Calculations on the magnesium nickel silicide Mg$_{2}$Ni$_{3}$Si (R$\bar{3}$m) (uniaxial [0001] strain of -3%, laterally clamped) with DFT-r2SCAN yield a density of states N(E) averaged over approximately E$_{F}$ ± 0.2 eV of 0.339 states/eV per atom, an energy relative to the unstrained structure of 11.38 meV per atom and a σ (uniaxial, tension positive) of -9.456 GPa.
With PBEsol+D3(BJ)+SOC, we obtain for IrB (Cmcm) (+3% biaxial strain in the (010) plane) a density of states N(E) averaged over approximately E$_{F}$ ± 0.2 eV of 0.117 states/eV per atom, an energy relative to the unstrained structure of 32.52 meV per atom and an average in-plane stress (σ$_{xx}$ + σ$_{yy}$)/2 (tensile > 0) of 15.41 GPa.